First-principles data

Calculations on a (110)-oriented ordered TiGa₀.₅Al₀.₅ surface in Pmmm, #47 (slab thickness = 9.3 Å) with PET-OMAD-S (machine-learned potential) yield a surface energy of 1.75 J/m².
With CHGNet 0.3.0 (machine-learned potential), we obtain for a (100)-oriented O6 Sn1 Sr2 Ti1 surface in I4/m, #87 (slab thickness = 8.5 Å) a surface energy of 0.86 J/m².
With PBE, we obtain for the (100) surface of PtPdSi2 in Pmn21 (7.2 Å film) a surface energy of 1.38 J/m².
Calculations on a (110)-oriented rock-salt RbBr surface (slab thickness = 7.3 Å) with MACE-MPA-0 (machine-learned potential) yield a surface energy of 0.27 J/m².
Calculations on a (112̄0)-oriented ordered AlP₀.₅As₀.₅ surface in R3m, #160 (slab thickness = 7.9 Å) with rSCAN (remark: doubtful: it includes the strain energy of another functional's geometry) yield a surface energy of 0.92 J/m².
With LDA (VWN), we obtain for the (10-10) surface of SiAl2 in P-3m1 (7.4 Å film) (remark: doubtful: it includes the strain energy of another functional's geometry) a surface energy of 0.98 J/m².
Calculations on the (100) surface of ZrO2 in P42/nmc (7.2 Å film) with PBEsol yield a surface energy of 1.11 J/m². As measured, ZrO2 (tetragonal, P42/nmc) has a mean surface energy of 0.9 J/m² (nanostructure, surface enthalpy, nanocrystalline samples, area from XRD crystallite size, oxide melt solution calorimetry).
Calculations on a (001)-oriented B1 RbCl surface (slab thickness = 13.1 Å) with SevenNet-l3i5 (machine-learned potential) yield a surface energy of 0.10 J/m².
Calculations on a (110)-oriented cubic AlN surface in F4̄3m, #216 (slab thickness = 9.3 Å) with MEAM (force field) yield a surface energy of 1.80 J/m².
Calculations on the (110) surface of FeCo4 in I4/mmm (5.2 Å film) with PBEsol yield a surface energy of 2.92 J/m².
With SevenNet-l3i5 (machine-learned potential), we obtain for a (100)-oriented tetragonal MoSi₂ surface (slab thickness = 4.8 Å) a surface energy of 2.18 J/m².
Calculations on the (001) surface of W2MoSi6 in C222 (6.6 Å film) with PET-OMAD-S (machine-learned potential) yield a surface energy of 2.05 J/m².
With PBEsol, we obtain for the (010) surface of HfTa3 in Cmmm (11.8 Å film) a surface energy of 2.23 J/m².
With MACE-MPA-0 (machine-learned potential), we obtain for the (110) surface of Ta in Im-3m (4.6 Å film) a surface energy of 2.22 J/m². As measured, Ta (Im-3m) has a mean surface energy of 2.5 J/m² (solid at melting point).
Calculations on the (110) surface of rock-salt SrTe in Fm-3m (11.7 Å film) with PBEsol yield a surface energy of 0.65 J/m².
With optB88-vdW, we obtain for the (10-10) surface of α-NaS in P-62m (4.4 Å film) (remark: doubtful: it includes the strain energy of another functional's geometry) a surface energy of 0.55 J/m².